Calculated properties

At the r²SCAN level, one N atom captured by the Al monovacancy in cubic scandium trialuminide (Al3Sc) (space group Pm-3m) (N adjacent to 3 Al and 2 Sc) shows a shortest N-Al distance of 1.92 Å, a shortest N-Sc distance of 2.14 Å, a distance of N from the nearest ideal Al site (an occupied one) of 1.87 Å and a distance of N from the nearest vacated Al site of 2.2 Å.
According to r²SCAN, interstitial N at the Σ3 (111)[1-10] STGB in CsCl-structured RuAl (6.49 solute atoms/nm²) (remark: the solute's site lies off the boundary plane) has a shortest N-Al distance of 1.87 Å, a shortest N-Ru distance of 2.05 Å, a Bader charge of the N solute of -1.74 e and an expansion normal to the boundary, relative to the clean one of 0.45 Å.
At the r²SCAN level, a N interstitial (N_i) in cubic OsAl (space group Pm-3m) (ground-state configuration, N adjacent to 2 Al and 4 Os) shows a shortest N-Al distance of 1.83 Å, a shortest N-Os distance of 2.14 Å and a distance of N from the nearest ideal Al site of 1.50 Å.
According to r²SCAN, the Si_Al-N_i pair in cubic aluminum (Al) (space group Fm-3m) (supercell of 108 sites, pair distance 4.37 Å, 1 shared host neighbour, N with 4 neighbouring Al) has a shortest N-Al distance of 1.85 Å.
According to r²SCAN, one N atom captured by the Ti monovacancy in tetragonal titanium trialuminide (TiAl3) (space group I4/mmm) (N adjacent to 4 Al and 1 Ti) has a shortest N-Al distance of 1.91 Å, a shortest N-Ti distance of 2.03 Å and a distance of N from the nearest ideal Ti site (a vacated one) of 1.87 Å.
According to r²SCAN, one N atom captured by the Al monovacancy in cubic IrAl (space group Pm-3m) (N adjacent to 3 Al and 2 Ir) (remark: the real crystal is probably full of vacancies, unlike this ideal one) has a shortest N-Al distance of 1.85 Å, a shortest N-Ir distance of 1.95 Å, a distance of N from the nearest ideal Ir site (an occupied one) of 1.53 Å and a distance of N from the nearest vacated Al site of 2.4 Å.
According to r²SCAN, the Σ9 (221)[1-10] symmetric tilt grain boundary in CsCl-type NiAl doped with interstitial nitrogen (4.06 solute atoms/nm²) (remark: a lower structure may exist) has a shortest N-Al distance of 1.95 Å, a shortest N-Ni distance of 1.95 Å, a Bader charge of the N solute of -2.51 e and an expansion normal to the boundary, relative to the clean one of 0.19 Å.
According to r²SCAN, N migration by the interstitial mechanism in CuAl2 (space group I4/mcm) (at the highest saddle for diffusion in three dimensions, N next to 2 Al and 2 Cu) has a shortest N-Al distance of 1.79 Å, a shortest N-Cu distance of 2.11 Å, a distance of N from the nearest ideal Al site of 1.43 Å and a length of N's hop of 4.24 Å.
At the r²SCAN level, N hopping between interstitial positions in tetragonal titanium aluminide (TiAl) (space group P4/mmm) (highest saddle point for diffusion in the (001) plane, N coordinated by 2 Al and 2 Ti) (remark: run without spin, though r2SCAN would give the crystal moments) shows a shortest N-Al distance of 1.85 Å, a shortest N-Ti distance of 2.03 Å, a distance of N from the nearest ideal Al site of 1.55 Å and a length of N's hop of 1.40 Å.